Calculated properties

According to HSE06, BaCaRh$_6$Ge$_4$ (barium calcium rhodium germanide) (space group P6/mmm) (remark: doubtful: the cell and its end members may not have kept one structure) has an energy relative to the composition-weighted average of BaRh$_3$Ge$_2$ and CaRh$_3$Ge$_2$ in their P6/mmm forms of 11.55 meV/atom.